Simulation summary

Task: estimate the r2SCAN+rVV10//rev-vdW-DF2 result for H elimination from adsorbed AlH2(acac), giving adsorbed AlH(acac) and H, on Pt(111) (acac: acetylacetonate) (remark: the same calculation in rev-vdW-DF2 missed its lab check; the saddle is mainly another motion than the bond's breaking).
Answer: activation barrier from the adsorbed reactant 0.04 eV and energy of the transition state relative to the gas-phase reactant -0.58 eV

Task: estimate the harmonic transition-state theory on rev-vdW-DF2 result for the reaction TiCp2* → Ti(Cp)* + (Cp)* on Si/Ti-terminated C54-TiSi2(131) (axes a < b < c) (remark: this method missed its lab check on barriers).
Answer: log10 of the backward rate constant in s⁻¹ (300 °C, per site at unit coverages) 4.3

Q: What does transition-state theory with Eckart tunneling on ωB97M-V//ωB97X-D3(BJ) give for the gas-phase protolysis Pt(CH3)2(cod) + (CH3)3CNH2 → Pt((CH3)3CNH)(CH3)(cod) + CH4 (cod: 1,5-cyclooctadiene) (remark: this method missed its lab check on rates)?
A: The log10 of the reaction probability per collision (100 °C, high-pressure limit) is -28.6, the log10 of the reaction probability per collision (200 °C, high-pressure limit) is -24.3, the log10 of the reaction probability per collision (300 °C, high-pressure limit) is -21.3 and the log10 of the reaction probability per collision (400 °C, high-pressure limit) is -19.1.

Q: What does rev-vdW-DF2 give for the band of the Ge-H stretch of GeH bonded to Ge and two Si (one mode per cell) at the reacting site before the step CH3* + H* → CH4(g) (at two bonded surface atoms (Ge-CH3 and Ge-H)) on otherwise H-terminated Si(110) (1.3 nm² supercell) (remark: not checked against measurements)?
A: The infrared intensity (per cell, field normal to the surface) is 15 km/mol.

Task: estimate the r2SCAN+rVV10 result for the band of the Mo-Cl stretch of Cl bonded to Mo (one mode per cell) at the reacting site after the step N-H* + MoO2Cl2 → N-MoO2Cl* + HCl on (10-10) face of AlN whose topmost Al atoms each carry one NH2 and whose topmost N atoms each carry one H (0.9 nm² supercell) (remark: not checked against measurements; the product may have lower forms; less sure, as it couples to atoms that were held).
Answer: infrared intensity (per cell, field normal to the surface) 9.4 km/mol

Task: estimate the DFT (r2SCAN) result for an O atom (bonded to 3 In and 1 Ga; to 2 In and 1 Ga without the defect; 2.56 Å from the defect) at an O vacancy holding two H (charge +2; as one H on metal and a hydroxyl; the missing O was bonded to 3 In and 1 Ga; nearest metals Ga at 2.0 Å, In at 2.1 Å, In at 2.2 Å, In at 2.4 Å and In at 3.6 Å) in amorphous In-Ga oxide (In:Ga = 3:1) (remark: such values missed their lab check; a learned potential made the glass).
Answer: quadrupole coupling C_Q of ¹⁷O 2.95 MHz and field-gradient asymmetry η 0.66

Task: estimate the DD-PBE0 on HSE06 geometries result for W_i in ZB GaAs (charge +2, spin 1, about C3v symmetry, nucleus: Ga with 4 As at 2.40 to 2.55 Å and 1 W at 2.56 Å, 2.56 Å from the atom with the most spin).
Answer: net spin on the atom (in its Voronoi cell) 0.008 electrons

Q: What does G0W0@ωB97X-D3(BJ)//ωB97X-D3(BJ) give for gaseous SbHMe (name: hydrido(methyl)antimony) (remark: not checked against measurements)?
A: The binding energy of occupied level 1 (counted from the highest, with levels of like energy grouped) is 8.1 eV, the binding energy of occupied level 2 (counted from the highest, with levels of like energy grouped) is 9.6 eV, the binding energy of occupied level 3 (counted from the highest, with levels of like energy grouped) is 10.0 eV, the binding energy of occupied level 4 (counted from the highest, with levels of like energy grouped) is 11.5 eV, the binding energy of occupied level 5 (counted from the highest, with levels of like energy grouped) is 14.5 eV and the binding energy of occupied level 6 (counted from the highest, with levels of like energy grouped) is 16.8 eV.

Q: What does RPBE on r2SCAN geometries give for a recoil event initiated on the gallium sublattice of GaSb (F-43m) (single 24.8 eV recoil along [-1 0.15 0.55] in a 144-atom cell at 0 K, 4-fold Sb coordination, launched 46° from the vector to a bonded neighbour, initial line of flight passing 1.2 Å from the Sb atom 4.9 Å ahead) (remark: not checked against measurements)?
A: The potential energy over the perfect crystal's (at the trajectory's highest frame) is 17.42 eV.

Task: estimate the hybrid DFT (HSE06) result for Zn_i diffusion in wurtzite BeO (P63mc) (path: the lowest for long-range travel within one plane, charge +2) (remark: not checked against measurements).
Answer: lowest principal value of the saddle's elastic dipole less the ground state's orientation average (positive if it expands the crystal) -1.3 eV, middle principal value of the saddle's elastic dipole less the ground state's orientation average (positive if it expands the crystal) 0.7 eV and highest principal value of the saddle's elastic dipole less the ground state's orientation average (positive if it expands the crystal) 3.6 eV

Q: What does HISS give for Mg_Sn in rutile SnO2 (P42/mnm) (overall spin moment 1 μB when the defect charge is -1, 0 μB when it is -2) (remark: from an extrapolated curve; such barriers missed their lab check, and real ones can be far lower)?
A: The classical capture barrier from the configuration-coordinate curves (hole capture at charge -2) is 0.06 eV.

Task: estimate the harmonic transition-state theory on RPBE//rev-vdW-DF2 result for the reaction Co(acac)3* → Co(acac)2* + acac* on Co/Si-terminated CoSi2(110) (acac: acetylacetonate) (remark: DFT didn't follow the whole path).
Answer: log10 of the backward rate constant in s⁻¹ (300 °C, per site at unit coverages) -6.5 and log10 of the reaction probability per collision from the gas (300 °C) -25.8

Task: estimate the HSE06 on r2SCAN+rVV10 geometries result for wurtzite AlN with Ga on 16.7% of the cation sites and Y on 16.7% of the cation sites (stress-free, one quasi-random Al32Ga8Y8N48 cell, lowest unconstrained path found for polarization reversal in 48 formula units).
Answer: calculated band gap (at the transition state) 3.76 eV

Q: What does TASK on r2SCAN+rVV10 geometries give for 2H-MoS2 (P63/mmc) with C on 2.08% of the S sites (7.7×10²⁰ cm⁻³) (bulk layered crystal, periodic array of neutral dopants, at the undoped r2SCAN+rVV10 lattice, no spin-orbit coupling) (remark: not checked against measurements; the valence band edge is ill-defined)?
A: The calculated mean energy of the impurity band in the gap (above the valence band edge) is 0.50 eV, the calculated bottom of the impurity band in the gap (above the valence band edge) is 0.46 eV, the calculated top of the impurity band in the gap (above the valence band edge) is 0.59 eV, the filling of the impurity band in the gap is 0.0 %, the share on C of the impurity band in the gap is 19 % and the share on C's neighbors of the impurity band in the gap is 13 %.

Task: estimate the DFT (r2SCAN) result for vacancy-mediated migration of Bi in TiB2 (P6/mmm) (Ti-site substitutional–vacancy pair, vacancy also on the Ti site) (remark: this method missed its lab check; may not be converged with the cell's size; an upper bound).
Answer: activation energy of diffusion at a fixed vacancy concentration 4.74 eV

Q: What does HISS give for an O vacancy holding two H in amorphous In-Ga oxide (In:Ga = 1:5) (Fermi level at the conduction band minimum, against ½O2 and ½H2) (remark: a learned potential made the glass; not checked against measurements)?
A: The standard deviation over sites of the formation energy (charge +2) is 0.50 eV.

Q: What does DFT (PBEsol) give for P42/nmc tetragonal ZrO2 containing 3.12% aluminum and 3.12% vanadium on the metal sites (fully relaxed Zr30AlVO64 supercell, one special quasi-random structure) (remark: the same calculation in r2SCAN+rVV10 missed its lab check)?
A: The mean static permittivity (at fixed strain) is 47.7, the lowest principal static permittivity (at fixed strain) is 21.5, the middle principal static permittivity (at fixed strain) is 58.8 and the highest principal static permittivity (at fixed strain) is 62.8.

Q: What does optB86b-vdW on r2SCAN geometries give for Mn_Si in Mo3Si (Pm-3n) (remark: not checked against measurements)?
A: The solution energy (against bulk Mn and bulk Si) is 1.52 eV.

Task: estimate the PBEsol ΔSCF on r2SCAN+rVV10 geometries result for a Si atom (in Cl3Si; bonded to 3 Cl, and to O of the surface) of reacted SiCl4 (split into Cl3Si (on Cu and O) and Cl (on Cu)) on pristine Cu2O(111) (surface coverage 0.81 nm⁻²) (remark: its lab check passed, but had no case like this; another termination may be more stable; the surface is metastable, as it has a lower form; includes a rearrangement of the slab; other products may be lower; less sure, as electrons probably drifted into a level that the hole pulls down).
Answer: core-level Si 2p3/2 binding energy (from the vacuum level of the adsorbate-free surface, calibrated to one measured line) 108.40 eV

Task: estimate the DFT (PBEsol) result for the band of the rock of CH3 bonded to C (the 3rd highest in wavenumber of 4 such; 2 modes per cell) at the reacting site after the step ZnEt2 → ZnEt* + Et* on adsorbate-free Ru(0001) (1.0 nm² supercell) (remark: such values missed their lab check in r2SCAN+rVV10; the product may have lower forms).
Answer: harmonic wavenumber (intensity-weighted mean) 976 cm-1

Q: What does hybrid DFT (HSE06) give for the (Zr_Hf + Ta_Hf) complex in monoclinic HfO2 (charge -1, spin 1, about C1 symmetry, nucleus: O with 1 Zr at 2.15 Å, 2 Hf at 2.15 to 2.23 Å and 1 Ta at 2.20 Å, 2.2 Å from the atom with the most spin)?
A: The principal ¹⁷O hyperfine value (smallest in size) is -2.39 MHz, the principal ¹⁷O hyperfine value (middle in size) is 2.50 MHz, the principal ¹⁷O hyperfine value (largest in size) is 6.23 MHz and the core-polarization part of the isotropic ¹⁷O hyperfine coupling is 1.38 MHz.

Q: What does PBEsol on HSE06 geometries give for the (Ga_Al + C_O) complex in α-Al2O3 (charge -1, spin 1/2, about C1 symmetry, nucleus: Ga with 1 C at 1.86 Å and 5 O at 1.92 to 2.20 Å, part of the defect, 1.86 Å from the atom with the most spin) (remark: the isotropic part lacks core polarization)?
A: The isotropic ⁶⁹Ga hyperfine coupling a is -105 MHz and the axial ⁶⁹Ga hyperfine coupling b (A∥ = a + 2b) is 8.87 MHz.

Q: What does DFT (r2SCAN) give for Tc_Zr in monoclinic ZrO2 (overall spin moment 2 μB when the defect charge is +1, 3 μB when it is 0)?
A: The mass-weighted displacement ΔQ between the charge states (+1/0) is 3.33 amu^½ Å and the largest displacement of an atom between the charge states (+1/0) is 0.37 Å.

Q: What does HSE06 on r2SCAN geometries give for the 12 Zn atoms in In-Ga-Zn oxide (amorphous, 4:1:1 metal atomic ratio) (defect-free quenched configuration #7) (remark: such values missed their lab check; a learned potential made the glass)?
A: The mean size of the quadrupole coupling C_Q of ⁶⁷Zn (over all) is 22.5 MHz, the mean size of the quadrupole coupling C_Q of ⁶⁷Zn (over the 8 bonded to 4 O) is 22.0 MHz and the mean size of the quadrupole coupling C_Q of ⁶⁷Zn (over the 3 bonded to 5 O) is 15.6 MHz.

Q: What does DFT (r2SCAN) give for Zr on La's site next to a vacancy of La in hexagonal La2O3 (P-3m1) (charge -2)?
A: The Bader charge of O (one atom 1.4 Å from the defect's centre) is -1.32 e, the Bader charge of O (one atom 1.9 Å from the defect's centre) is -1.39 e, the Bader charge of O (one atom 3.0 Å from the defect's centre) is -1.37 e, the Bader charge of O (mean over 2 atoms 3.1 Å from the defect's centre) is -1.35 e, the Bader charge of La (one atom 3.2 Å from the defect's centre) is 2.08 e and the Bader charge of O (one atom 3.6 Å from the defect's centre) is -1.42 e.

Task: estimate the rev-vdW-DF2 result for solid CuGa2(C5H10O2)2(tBu)4 (C5H10O2 has SMILES CC(C)(C[O-])C[O-]) (molecular crystal, space group P-1, 3 formula units per primitive cell, an ordered model of a disordered crystal).
Answer: density 1.333 g/cm³

Q: What does PBEsol on HSE06 geometries give for the (Mn_Ga + Cd_Ga) complex in hexagonal GaN (charge 0, spin 3/2, about Cs symmetry, nucleus: Ga with 4 N at 1.93 to 2.00 Å, 3.17 Å from the atom with the most spin)?
A: The quadrupole coupling eQVzz/h of ⁶⁹Ga is 16.1 MHz and the net spin on the atom (in its Voronoi cell) is 0.006 electrons.

Task: estimate the rev-vdW-DF2 with HSE06 band edges result for B on O's site in rhombohedral LaAlO3 (R-3c) (with the pure elements as reservoirs) (remark: an unsure finite-size correction; not checked against measurements).
Answer: formation energy with Fermi level in mid gap 7.49 eV and most stable charge with Fermi level in mid gap 5 e

Task: estimate the HSE06 on r2SCAN geometries result for N on Si's site at the Si core of the basal 30° Shockley partial in SiC (P63mc) (4H polytype, Burgers vector 1/3⟨1-100⟩, line along ⟨11-20⟩, glide plane (0001), core structure: glide set, with its core atoms paired along the line, one defect per 12.3 Å of line) (remark: the same calculation in r2SCAN missed its lab check in Si).
Answer: binding energy to the dislocation (positive if they attract, Fermi level at mid-gap, charge 0 at the core and +1 in the bulk) 2.99 eV, binding energy to the dislocation (positive if they attract, charge +1) 2.88 eV, binding energy to the dislocation (positive if they attract, charge 0) 3.26 eV and binding energy to the dislocation (positive if they attract, charge -1) 3.40 eV

Task: estimate the B3LYP-D4/C-PCM with 12 explicit outer waters result for aqueous-phase [Mg(C2H3O2)(OH)(H2O)4] (octahedral, singlet, ligand bound by 1 carboxyl O; ligand, in any protonation state: acetate).
Answer: mean bond length from Mg to the ligand's carboxyl O 2.085 Å, mean bond length from Mg to hydroxide 2.042 Å, mean bond length from Mg to water 2.123 Å, number of hydrogen bonds donated to the outer waters 7 and number of hydrogen bonds accepted from the outer waters 6

Task: estimate the DFT (r2SCAN) result for a Ga atom (bonded to 4 O; 3.24 Å from the defect) at interstitial H (charge -1; as a hydroxyl; nearest metals Ga at 2.5 Å, In at 2.7 Å, In at 2.8 Å, In at 3.2 Å and Ga at 3.2 Å) in In-Ga-Zn oxide (amorphous, 1:4:1 metal atomic ratio) (remark: such values missed their lab check; a learned potential made the glass; metals trap two of the electrons, and in HSE06 such forms are almost never as stable as charge +1).
Answer: quadrupole coupling C_Q of ⁷¹Ga 22.3 MHz and field-gradient asymmetry η 0.42

Task: estimate the PBE0-D3(BJ)//ωB97X-D3(BJ) result for the gas-phase dissociative electron attachment e⁻ + PMe2(SiMe3) → PMe2⁻ + SiMe3 (remark: not checked against measurements).
Answer: thermochemical threshold energy at 0 K 2.49 eV